Calculated properties

r2SCAN predicts that orthorhombic intermetallic La3RhZn (space group Fmmm) has a modulus of rigidity of 8.9 GPa, a tensile modulus of 25.3 GPa, a ν of 0.42, a crystallographic density Dx of 7.29 g/cm3, a bulk modulus of elasticity of 50.1 GPa and a universal anisotropy index (5G_V/GR + KV/KR − 6) of 4.2.
r2SCAN gives tetragonal samarium titanium germanide (SmTiGe) (space group I4/mmm) a modulus of rigidity of 54.9 GPa, a tensile modulus of 136 GPa, a ν of 0.24, a crystallographic density Dx of 6.80 g/cm3, a bulk modulus of elasticity of 85.9 GPa and a universal anisotropy index (5G_V/GR + KV/KR − 6) of 0.47.